DFT results

Task: estimate the r2SCAN meta-GGA result for Cs1 O8 W2 Y1 (#164).
Answer: number of 5p electrons per cesium atom in filled states 6.0, centroid of the occupied Cs 5p PDOS (E_VBM = 0) -5.39 eV, number of 4d electrons per yttrium atom in filled states 1.1, centroid of the occupied Y 4d PDOS (E_VBM = 0) -2.55 eV, number of 5d electrons per tungsten atom in filled states 3.2 and centroid of the occupied W 5d PDOS (E_VBM = 0) -3.13 eV